Calculated properties

α-cristobalite SiO₂(101) with 4.9 single Si-OH groups per nm², etch step (*O)3SiH + H2O(g) → (*O)2SiH(OH) + *OH (H2O breaking the Si-O back bond), 1.63 nm² cell
functional: HSE06-D3(BJ)//r2SCAN+rVV10
remark: r2SCAN+rVV10 missed its lab check on barriers
intrinsic barrier from the adsorbed state: 1.89 eV
relative energy of the transition state, with the separated reactants as zero: 1.24 eV
transition-state energy relative to the final state, E_TS − E_FS: 0.79 eV

Si(100)-(2×1), with one H on each dimer atom, etch step (*Si)2(*SiH)SiH + H2O(g) + H2O(g) → (*Si)2SiH(OH) + *SiH2 + H2O(g) (H2O breaking the Si-Si dimer bond, with a second H2O as the proton's relay), 1.18 nm² cell
functional: HSE06-D3(BJ)//r2SCAN+rVV10
remark: r2SCAN+rVV10 missed its lab check on barriers
intrinsic barrier from the adsorbed state: 1.15 eV
relative energy of the transition state, with the separated reactants as zero: 0.64 eV
reverse activation energy from the adsorbed products: 1.60 eV